DFT results

Crystal; Space group; System; Method; Remark; Result
am-Al₂O₃ with a surface OH concentration of 7.2 per nm²; -; "F atom (bonded to Al of the surface; accepting an H bond from O) of reacted F2 (split into 2 × F (on Al)), coverage 0.90 per nm²"; r2SCAN+rVV10; "one small patch, and a learned potential made the glass; the surface is metastable, as it has a lower form; other products may be lower"; "adsorbate–surface F–Al bond length 1.69 Å; H···acceptor distance of the hydrogen bond accepted from O 1.59 Å; height z (z = 0 at the top heavy atom of the adsorbate-free surface) 0.0 Å"
amorphous phase of In-Ga-Zn-O with 2:1:2 cation stoichiometry; -; "O atom (neighbours Ga at 1.90 Å (which has 3 O), In at 2.19 Å (6 O), In at 2.20 Å (6 O), Zn at 2.42 Å (6 O); 3.03 Å from the defect) at an O vacancy (charge +1; the missing O was bonded to 3 In and 1 Ga; nearest metals Ga at 1.8 Å, In at 2.4 Å, In at 2.4 Å, In at 2.5 Å and Ga at 3.6 Å)"; LAK on r2SCAN geometries; "a learned potential made the glass; this form is never the stable one in HSE06"; "s contribution to the local spin moment in the PAW sphere 0.004 electrons; p contribution to the atom's net spin in its projector augmented-wave (PAW) sphere 0.053 electrons"
reaction [SnF₂(OH)₂(H₂O)₂](aq) ⇌ [SnF₂(OH)₃(H₂O)]⁻(aq) + H⁺(aq); -; -; r2SCAN-D4/SMD//B3LYP-D4 with no outer waters and a literature proton hydration energy; "the same calculation in ωB97M-V/SMD missed its lab check; the method's mean absolute error on like measurements is 4.0 log units"; negative base-10 logarithm of the acid dissociation constant at 25 °C 2.8
vacuum-separated ZrO₂ (001) slab containing 3 cation planes and constructed from the non-centrosymmetric orthorhombic structure (space group Pca2_1); -; polar axis c, 1×2 cell, with 1 × (O²⁻ added on the positive face and O²⁻ taken off on the negative face) per 53 Å² cell; LDA on r2SCAN+rVV10 geometries; "not checked against measurements; it may have no barrier to the lower form; only metastable"; "surface energy γ (mean of both faces) 2.0 J m⁻²; relative energy with the bulk monoclinic (P21/c) phase set to zero 1167.7 meV per cation; electron potential energy in vacuum outside the positive polar surface minus that outside the negative one 0.63 eV"
β-Si₃N₄; No. 176; Sn_Si defect, net spin 1 μB at charge -1 and 0 μB at charge -2; HISS; "one charge is never the lowest (negative U); it has rearranged away from the named sites; this method missed its lab check"; "(1-/2-) charge transition level above the VBM 4.01 eV; (1-/2-) charge transition level below the CBM 2.61 eV"
gas-phase reaction Ga(tBu)Cl2 → GaHCl2 + Me2C=CH2; -; -; ωB97M(2)//PBE0-D3(BJ); the same calculation in ωB97M-V missed its lab check; one-step enthalpic barrier at 298 K 198.9 kJ mol⁻¹
gas-phase dissociative ionization e⁻ + triaz → (CH3)2CHNNNC(CH3)2⁺ + H + 2 e⁻; -; parent molecule: the neutral radical of the 1,3-diisopropyltriazenido ligand; PBE0-D3(BJ)//ωB97X-D3(BJ); not checked against measurements; thermochemical onset at 0 K 9.21 eV
gaseous BMe2(OH)⁺; -; doublet, cation of: hydroxydimethylborane; ωB97X-D3(BJ); -; "shortest distance from the central boron atom to a ligand carbon atom 1.632 Å; longest center-to-ligand B–C distance 1.672 Å; B–O distance 1.293 Å; C–B–C interatomic angle 104 °; smallest C–B–O valence angle 122 °; largest ∠C–B–O 133 °"